Computed values

regular Si-Si bond with added OH near the interface of nitrided SiO2 on Si(001), in the silicon, 1.2 Å away from interface 1 | TASK (remark: one site in one model; a lower structure may be missing; the same calculation in HSE06 missed its lab check) | (+1/-1) charge transition level above the Si VBM 0.89 eV